Simulation summary

YPdAs in P63/mmc by r²SCAN → electronic DOS at the Fermi energy 0.26 per eV per atom
monoclinic CrHf₂S₆Tl₂ in No. 12 by r²SCAN → Tl 6s electron count per atom (filled states) 1.9, normalized first moment of the occupied Tl 6s projected density of states about the VBM -5.85 eV, Tl 6p electron count per atom (filled states) 0.9, Cr 3d electron count per atom (filled states) 4.7, normalized first moment of the occupied Cr 3d projected density of states about the VBM -2.41 eV, Hf 5d electron count per atom (filled states) 2.6